First-principles data

| compound | space group | system | theory | remark | hole trapping cross-section at 300 K, direct multiphonon mechanism, trap charge -2 before capture [cm²] | hole trapping cross-section at 150 K, direct multiphonon mechanism, trap charge -2 before capture [cm²] | hole trapping cross-section at 450 K, direct multiphonon mechanism, trap charge -2 before capture [cm²] | direct multiphonon rate coefficient for hole capture at T = 300 K into the defect with initial charge q = -2 [cm³/s] | Ea of the hole-capture cross-section σp(T) around 300 K (initial charge state q = -2) [eV] |
|---|---|---|---|---|---|---|---|---|---|
| IGZO (InGaZnO4) | No. 10 | V_In defect, cation-ordered model, 6-fold O-coordinated In site, mean neighbour distance 2.19 Å, spin moment 2 μB at charge -1 and 1 μB at charge -2 | HSE06 + one-dimensional multiphonon theory | one charge is never the lowest (negative U); the carrier changes its orbital on the way; from an extrapolated curve; near or past the s-wave limit, so it only shows fast capture; such values missed their lab check badly, and real capture can be far faster | 9.5e-14 | 1.7e-13 | 6.6e-14 | 7.8e-07 | -0.02 |